With RPBE//r2SCAN+rVV10, we obtain for the etch step (*CH2)2(*O)SiF + HCl(g) → (*CH2)(*O)SiClF + *CH3 (HCl breaking the Si-C back bond; CH2 in place of two of the site's O neighbours) on OH-terminated α-cristobalite SiO2(101) (4.9 single silanols/nm²) (1.63 nm² cell) (remark: r2SCAN+rVV10 missed its lab check on barriers) an activation barrier (from the adsorbed state) of 1.99 eV, a transition-state energy (relative to the separated reactants) of 1.83 eV and a reverse barrier of 1.32 eV.
With HSE06-D3(BJ)//r2SCAN+rVV10 with a ωB97M-V cluster correction, we obtain for the reaction H(g) + Cl* → HCl(g) (abstraction by a radical) at a surface Si atom on Cl-covered Si(110) (1.25 nm² cell) (remark: r2SCAN+rVV10 missed its lab check on barriers; includes the strain of a crowded layer) an activation barrier (from the adsorbed state) of 0.44 eV, a transition-state energy (relative to the separated reactants) of 0.47 eV, a reverse barrier (from the adsorbed products) of 1.51 eV and an overall barrier (largest rise from any state to a later one, desorption included) of 0.47 eV.